| Compound | Symmetry | Case | Theory | Result |
|---|---|---|---|---|
| AuLa3Rh | - | film with its surfaces parallel to the (110) planes, about 12 Å thick (on the ordered crystal's own axes) | HSE12 | density of electronic states g(E) within roughly 0.2 eV on either side of the Fermi level 0.764 states/eV per atom |
| Ti5Si3 | P63/mcm | Nb substituting for Ti (8-fold site), 1 in 30 | r2SCAN | a 7.454 Å; unit-cell edge length c 5.116 Å; avg. dopant–NN distance (8 neighbors) 2.630 Å; atomic volume change ΔΩ/Ω0 0.355 % |
| S2Se5Y5 | C2/m | - | r2SCAN | a 13.24 Å; length of lattice vector b 3.947 Å; unit-cell edge length c 11.92 Å |
| ClSbSe | C2/m | atomically thin sheet, 2 layers | HISS | ionization potential 6.63 eV |
| Co2GeMn | Fm-3m | Ru substituting for Ge, 1 in 8 | WC | density of electronic states g(E) within roughly 0.4 eV on either side of the Fermi level 0.581 states/eV per atom; degree of spin polarisation around EF 22.06 %; total spin magnetic moment of the cell 42.66 Bohr magnetons; largest single-site spin moment (m_max) 2.941 Bohr magnetons |
| WMoSe2Te2 | Cm | - | HSE06+D3 | V/N 22.8 A^3/atom |
| (10-10)-oriented Al3As2P surface | P63mc | 3.4 Å film | HSEsol | calculated Eg (direct) 3.349 eV |
| AgAu2Mg4Rh | R-3m | Ca substituting for Mg (next to 3 Ag, 4 Au, 6 Mg and 1 Rh), 1 in 16 | MS0 | density of electronic states g(E) within roughly 0.4 eV on either side of the Fermi level 0.340 states/eV per atom |